Mg4La2PtAg(1 1 0) (space group Amm2), slab thickness = 3.9 Å / DFT-PBEsol / D(E) averaged from about 0.2 eV below to about 0.2 eV above E_F 0.872 states/eV per atom